PBEsol ΔSCF on r2SCAN+rVV10 geometries run on NH₂/H-terminated Si(100)-(2×1) (one of each per dimer, all NH₂ on the same side of the dimer row), surface N atom (bonded to 2 H and Si, and to Al of the adsorbate; donating an H bond to N; 0.1 Å below the adsorbate-free surface's top heavy atom) beside intact adsorbed AlMe2Cl, 0.85 nm⁻² coverage (remark: its lab check passed, but had no case like this) finished: N 1s binding energy (referenced to the vacuum level of the adsorbate-free surface, calibrated to one measured line) = 403.38 eV
RPBE//r2SCAN+rVV10 run on Ir(111) with 8.8 O per nm² on its terrace, etch step *IrO + *O → IrO2(g) (the Ir is an adatom, and takes O from the terrace), 1.02 nm² cell (remark: not checked against measurements; a higher saddle may lie on the way; a structure isn't fully relaxed) finished: activation energy of the reverse reaction, measured from the adsorbed products = 1.33 eV
r2SCAN on HSE06 geometries run on hafnium(IV) silicate (I4₁/amd, tetragonal), V_Hf, charge -1, spin 1/2, about C1 symmetry, nucleus: O with 1 Si at 1.69 Å and 1 Hf at 2.36 Å, with the most spin (remark: this charge is never the stable one) finished: electric quadrupole interaction constant eQV_zz/h of O-17 = -13.0 MHz, Voronoi spin population of the atom = 0.788 electrons
ωB97X-D3(BJ) run on gaseous TiHF⁻, doublet, anion of: fluorohydridotitanium (remark: a ground state's spin is unsure) finished: distance between Ti and H = 1.821 Å, distance between Ti and F = 1.851 Å, F-Ti-H bond angle = 127 degrees
rev-vdW-DF2 run on Co/Si-terminated CoSi(100) with adsorbed SiH₂F₂ (remark: this method missed its lab check; some starts fell apart, so it may be short-lived) finished: adsorption energy, with more negative values meaning stronger binding = -1.21 eV, formation energy relative to HF(g), SiH₄(g) and H₂(g) = -3.68 eV
HSE06 hybrid DFT run on epsilon1-tricopper germanide (Pmmn, orthorhombic), with lattice parameters ordered a < b (remark: not checked against measurements) finished: ballistic conductance per unit area across the (001) plane = 0.722 ×10¹⁵ S/m², ballistic conductance per unit area across the (100) plane = 0.800 ×10¹⁵ S/m², ballistic conductance per unit area across the (010) plane = 0.807 ×10¹⁵ S/m², ballistic conductance per unit area across the (110) plane = 0.833 ×10¹⁵ S/m², ballistic conductance per unit area across the (101) plane = 0.803 ×10¹⁵ S/m², ballistic conductance per unit area across the (011) plane = 0.753 ×10¹⁵ S/m²
HSE06 hybrid DFT run on indium gallium zinc oxide (P2/m, monoclinic), Zn_Ga-Zn_Ga pair, cation-ordered phase, lowest-total-energy configuration at each defect charge (remark: the supercell may bias an open shell's anisotropy; not checked against measurements) finished: slope of the defect formation energy versus biaxial strain in the (001) plane (tensile positive) for charge state 0 = -45 meV/%, formation energy change per unit tensile strain under [100] uniaxial stress, defect charge 0 = -13 meV/%
optB88-vdW on rev-vdW-DF2 geometries run on pristine TiN(100), ordered monolayer of the phosphonic acid C12H27O3P (R-PO(OH)2 → RPO3* + H2, R = dodecyl), areal density 3.2 nm⁻², 2-molecule supercell (remark: not checked against measurements; noisy by about 0.05 eV) finished: work function of the bare surface = 3.19 eV
r2SCAN meta-GGA run on substitutional Bi on the Ti site in amorphous Ti₄₂C₁₇N₄₁, mean value over the sites sampled (remark: not checked against measurements; a learned potential made the glass) finished: substitution energy with bulk Bi and bulk Ti as reference states = 7.12 eV
transition-state theory on r2SCAN+rVV10 run on amorphous SiOCN (hydrogen content 11 at.%, cell composition Si₄₀O₄₀N₁₈C₁₀H₁₄), one NO molecule, bottleneck of one cell, d(center–nearest atom) = 1.88 Å in the unperturbed host, guest–host d_min = 2.02 Å for N···H (remark: not checked against measurements; the glass is a bond-switching model; the search can miss sites where the gas takes an electron or reacts; the gas only turns or shifts at the saddle; uncertain by an order of magnitude or more; a real film may be far more permeable) finished: log10 of that cell's dilute-gas permeability in mol/(m s Pa) at 200 °C = -15.6, log10 of that cell's dilute-gas permeability in mol/(m s Pa) at 400 °C = -15.4
r2SCAN+rVV10 run on methylated amorphous SiO₂ with 2.8 Si-CH₃/nm² and 1.4 OH/nm² (model of SiOCH), reaction OH* + triazole → C2H2N3* + H2O (triazole = 1,2,4-triazole), 1.45 nm² surface unit cell (remark: this method missed its lab check on barriers; one patch of a glass that a learned potential made; the slab may have a lower form) finished: activation energy E_a referenced to the adsorbed state = 1.41 eV, transition-state energy referenced to the reactants at infinite separation = 0.42 eV
DD-PBE0 run on nitrogen incorporated in place of oxygen in an amorphous In-Ga-O network (In-to-Ga ratio of 3 to 1), at an O site with original In–O bond lengths of 2.13, 2.21, 2.31 and 2.64 Å (remark: a learned potential made the glass; not checked against measurements, and a related check on crystals missed; one site in one model) finished: E_CBM - E(+1/-1) = 0.81 eV, E(+1/-1) - E_VBM = 2.22 eV